{"compound": "21R-SiC", "space_group": "#160", "system": "-1% biaxial strain in the (0001) plane", "method": "PBEsol", "lattice parameter a [Å]": 3.050, "cell length c [Å]": 53.01, "crystal density [g/cc]": 3.274, "mean nearest-neighbor separation [Å]": 1.872, "minimum distance from Si to its nearest neighbors [Å]": 1.872, "longest Si–X distance (X = first-shell neighbor) [Å]": 1.892, "experiment": "unstrained SiC (21R, R3m): a = 3.08, c = 52.89 Å; unstrained SiC (2H wurtzite, P63mc): density 3.2 g/cm³ (single crystal, X-ray density, X-ray diffraction)"}
{"compound": "Hf3Zr2O10", "space_group": "R-3m", "system": "+1.5% biaxial strain in the (10-10) plane", "method": "PBEsol", "directional harmonic mean hole mass ⟨1/m_h*⟩⁻¹ [m_e]": 0.707, "energy difference ΔE with respect to the unstrained lattice [meV/atom]": 5.012, "average in-plane stress (σ_xx + σ_yy)/2 (tensile > 0) [GPa]": 5.196}
{"compound": "Ga4AlAs5", "space_group": "I-4", "system": "-1.6% biaxial strain in the (001) plane", "method": "HSE06", "calculated minimum direct energy gap [eV]": 1.667, "experiment": "Al0.2Ga0.8As (alloy, F-43m): band gap 1.7 eV (film, host layers of quantum well solar cell)"}
{"compound": "InAlO3", "space_group": "#146", "system": "-1.5% biaxial strain in the (0001) plane", "method": "MACE-MPA-0 (machine-learned potential)", "energy difference ΔE with respect to the unstrained lattice [meV/atom]": 6.510, "average in-plane stress (σ_xx + σ_yy)/2 (tensile > 0) [GPa]": -6.119}
{"compound": "Sr2Fe2OS2F2", "space_group": "#139", "method": "rSCAN", "magnetic moment per atom [μB/atom]": 0.9}
{"compound": "GaAl6N7", "space_group": "R3m", "system": "+1% biaxial strain in the (0001) plane", "method": "PBEsol", "calculated band-gap energy [eV]": 2.8}
{"compound": "In3GaN3Sb", "space_group": "Pm", "method": "PET-OMAD-S (machine-learned potential)", "volume [Å3/atom]": 19}
{"compound": "AuCu3Sn4", "space_group": "#164", "system": "+1.2% shear strain between [11-20] and [1-100]", "method": "PBE", "average DOS within approximately ±0.2 eV of the Fermi level [states/eV per atom]": 0.351, "energy difference ΔE with respect to the unstrained lattice [meV/atom]": 0.180, "shear component of the stress tensor [GPa]": 0.251}
{"compound": "ScSb3Se3Te3", "space_group": "R3m", "method": "rev-vdW-DF2", "calculated minimum direct energy gap [eV]": 0.342}
{"compound": "CuAu-I-type PtMn", "method": "PBEsol", "remark": "not the ground state", "frequency of the lowest Γ-point optical mode (negative values denote imaginary frequencies) [cm⁻¹]": 188.6}
{"compound": "InGaAl2N4", "space_group": "#8", "system": "+2% biaxial strain in the (001) plane, other dimensions held", "method": "SevenNet-0 (machine-learned potential)", "energy difference ΔE with respect to the unstrained lattice [meV/atom]": 11.96, "average in-plane stress (σ_xx + σ_yy)/2 (tensile > 0) [GPa]": 7.488}
{"compound": "ordered SnS1.6Se0.4", "space_group": "#156", "method": "LDA", "directional harmonic mean hole mass ⟨1/m_h*⟩⁻¹ [m_e]": 0.560}
{"compound": "Ba4Cr2O7", "space_group": "#64", "method": "PBE+U", "largest on-site spin moment [μB]": 2.890}
{"compound": "Mg4HfSiO8", "space_group": "#12", "method": "PBE", "volume [Å3/atom]": 11}
{"compound": "Ni3Ir", "space_group": "#25", "method": "LDA", "magnetic moment per atom [μB/atom]": 0.3}
{"compound": "Ti2NbN3", "space_group": "#139", "method": "PBEsol", "volume [Å3/atom]": 10}
{"compound": "KLi2BN2", "space_group": "#139", "method": "GW (G0W0 from PBE)", "calculated band-gap energy [eV]": 5.3}
{"compound": "ScBN2", "space_group": "#25", "system": "on the lattice of AlBN2", "method": "rev-vdW-DF2", "average DOS within approximately ±0.4 eV of the Fermi level [states/eV per atom]": 0.116}
{"compound": "Y2RuAlO6", "space_group": "#225", "method": "PBE", "magnetic moment per atom [μB/atom]": 0.1}
{"compound": "Pt3Cd3Ga2", "space_group": "#25", "method": "PBEsol", "ΔE_f [eV atom⁻¹]": -0.2}
{"compound": "SnGe", "space_group": "I-4m2", "system": "+1.2% uniaxial strain along [110]", "method": "SCAN", "average DOS within approximately ±0.2 eV of the Fermi level [states/eV per atom]": 0.444, "avg. Fermi velocity v_F [10⁵ m/s]": 12.60}
{"compound": "NbTaN2", "space_group": "P-6m2", "method": "MS2", "ΔE_f [eV atom⁻¹]": -1.2}
{"compound": "Ag", "space_group": "#225", "method": "PBE", "average DOS within approximately ±0.2 eV of the Fermi level [states/eV per atom]": 0.274, "avg. Fermi velocity v_F [10⁵ m/s]": 13.94}
{"compound": "TaVN2", "space_group": "P-6m2", "system": "at 12 GPa", "method": "LDA", "volume [Å3/atom]": 9}
{"compound": "VS2", "space_group": "Pa-3", "system": "-2% biaxial strain in the (001) plane", "method": "revPBE", "calculated band-gap energy [eV]": 0.0}
{"compound": "SmCo2Ge2", "space_group": "#139", "system": "-2.4% biaxial strain in the (001) plane, other dimensions held", "method": "PBEsol", "magnetic moment per atom [μB/atom]": 1.2}
{"compound": "ScNbS4", "space_group": "#10", "system": "+1.5% biaxial strain in the (100) plane", "method": "PBE+D3(BJ)", "lattice parameter a [Å]": 5.520, "b lattice parameter [Å]": 3.540, "cell length c [Å]": 6.231, "crystal density [g/cc]": 3.629, "mean nearest-neighbor separation [Å]": 2.466, "minimum distance from Sc to its nearest neighbors [Å]": 2.539}
{"compound": "HfMn3Fe3Ge6", "space_group": "#3", "system": "-1% uniaxial strain along [100]", "method": "PBEsol", "average DOS within approximately ±0.4 eV of the Fermi level [states/eV per atom]": 0.678, "spin polarization around the Fermi energy [%]": -25.43, "largest on-site spin moment [μB]": 1.775, "energy difference ΔE with respect to the unstrained lattice [meV/atom]": 1.144, "uniaxial tensile stress (negative in compression) [GPa]": -2.861}
{"compound": "ordered ZnSe0.4Te0.6", "space_group": "#119", "method": "LDA", "electron effective mass [m_e]": 0.08}
{"compound": "TiSSe", "space_group": "#164", "method": "PBE+D3(BJ)", "crystal density [g/cc]": 4.583, "mean nearest-neighbor separation [Å]": 2.476, "lattice parameter a [Å]": 3.412, "cell length c [Å]": 11.42, "average distance from the Ti site to its 6 nearest neighbors [Å]": 2.476}
{"compound": "fcc Cu", "method": "PBE", "average DOS within approximately ±0.2 eV of the Fermi level [states/eV per atom]": 0.292, "avg. Fermi velocity v_F [10⁵ m/s]": 11.27, "arithmetic mean of the Voigt and Reuss shear moduli [GPa]": 53.48, "polycrystalline Young's modulus (Hill) [GPa]": 143.0, "elastic stiffness c11 [GPa]": 180.7, "elastic stiffness c12 [GPa]": 129.4, "experiment": "shear modulus 48 GPa (bulk), Young's modulus 124 GPa (wire), C11 168.3 GPa (single crystal, 298 K), C12 123 GPa (fcc, single crystal, 298 K)"}
{"compound": "NbSiC2", "space_group": "#156", "system": "+2% biaxial strain in the (0001) plane", "method": "PET-OMAD-S (machine-learned potential)", "energy difference ΔE with respect to the unstrained lattice [meV/atom]": 10.21, "average in-plane stress (σ_xx + σ_yy)/2 (tensile > 0) [GPa]": 6.584}